We ran DD-RSH-CAM on SrZrO3 (SZO) (R-3) and found that its computed smallest direct gap is 7.663 eV.
When C34H26 (P-1) (P = 0.5 GPa) is calculated with TM, the computed smallest direct gap is 1.947 eV.
When LaCdPSe (R-3m) is calculated with mBJ, the computed smallest direct gap is 1.532 eV.
We ran PBEsol+SOC on BiGaO3 (R-3c) and found that its computed smallest direct gap is 2.189 eV.